Calculated properties

Compound, Space group, Case, Theory, Calculated Eg^dir [eV], measured
tetragonal BiOI, P4/nmm, on the r2SCAN+rVV10 structure, r2SCANh, 2.73, "smallest direct gap 1.94 eV (298 K, optical absorption)"
rhombohedral Bi2Te3, R-3m, -, vdW-DF-cx, 0.29, smallest direct gap 0.18 eV